According to r2SCAN+rVV10, a gain peak (mostly the O-H stretch of hydrogen-bonded OH bonded to Si) in the infrared difference spectrum (after less before, reacting groups only, field normal to the surface, 20 cm-1 line width) of the step O-HfI3* + NH3 → O-HfI2(NH2)* + HI (earlier: HfI4 binds at O-H and loses I as HI) on hydroxylated (101) face of α-cristobalite SiO2 with 4.9 OH nm⁻² present as single silanols (1.6 nm² cell) (remark: such values missed their lab check in r2SCAN+rVV10; the product may have lower forms) has a harmonic vibrational frequency of 3145 cm⁻¹.

At the rev-vdW-DF2 level, the band of the antisymmetric Hf-O stretch of O bonded to three Hf and Mo (mixed with the Hf-F stretch of F bonded to Hf and Mo; one mode per cell) at the reacting site after the step MoF6 → MoF5* + F* on bare (-111) surface of monoclinic HfO2 (1.3 nm² cell) (remark: such values missed their lab check in r2SCAN+rVV10; other bonds also changed, which the equation doesn't show; the product may have lower forms; less sure, as it couples to atoms that were held) shows a harmonic vibrational frequency of 543 cm⁻¹.

At the DFT-PBEsol level, the band of the rock of NH2 bonded to Si (the lower in wavenumber of 2 such; one mode per cell) at the reacting site after the step N-H* + HfI4 → N-HfI3* + HI on β-Si3N4(0001) covered with NH2 (6.0 nm⁻²) and NH (6.0 nm⁻²) (1.5 nm² cell) (remark: such values missed their lab check in r2SCAN+rVV10; the product may have lower forms) shows a harmonic vibrational frequency of 800 cm⁻¹.

At the r2SCAN+rVV10 level, the band of the Hf-Cl stretch of Cl bonded to Hf (the lower in wavenumber of 2 such; one mode per cell) at the reacting site after the step N-H* + HfCl4 → N-HfCl3* + HCl on 2×1-reconstructed (100) face of silicon with each row consisting of identically oriented NH2–Si–Si–H dimers (1.2 nm² cell) (remark: the product may have lower forms; less sure, as it couples to atoms that were held) shows a harmonic vibrational frequency of 307 cm⁻¹ and an ω_harm (D in place of H) of 300 cm⁻¹.